At the HSE06 level, Cd$_{5}$HgSTe$_{5}$ [Pmm2, no. 25] shows a theoretical direct gap E$_{g}$,dir of 1.096 eV and a harmonic average of the effective mass of holes over crystal directions of 0.222 m_e.

According to HSE06@PBE, ordered Sn$_{0.25}$Si$_{0.75}$O$_{2}$ [Immm, no. 71] has a theoretical direct gap E$_{g}$,dir of 5.700 eV.

According to HISS, C6H6S6 [P21/c] (at 1.5 GPa) has a theoretical direct gap E$_{g}$,dir of 3.886 eV.

At the HSE06 level, Ca4SnTe5 [I4/mmm] (at 6 GPa) shows a theoretical direct gap E$_{g}$,dir of 0.723 eV.